Computed values

HSE06 on r²SCAN+rVV10 geometries gives Zn-Mo co-doped h-BN-like AlN (25% Zn, 8.33% Mo of cation sites), constrained to be planar (no applied stress, one SQS realization with cell contents Al32Zn12Mo4N48) (remark: not checked against measurements; an electronic state is unsure) an E_VBM − E_VBM(wurtzite), aligned at the anions of -0.01 eV and a CBM offset from the wurtzite phase with alignment at the anions of -0.25 eV.
HSE06 on r²SCAN+rVV10 geometries predicts that (Li, Hf)-codoped AlN in the rocksalt structure (8.33% and 16.7% of cation sites, respectively) (no applied stress, one SQS realization with cell contents Al36Hf8Li4N48) (remark: not checked against measurements) has an E_VBM − E_VBM(wurtzite), aligned at the anions of -0.33 eV and a CBM offset from the wurtzite phase with alignment at the anions of -0.32 eV.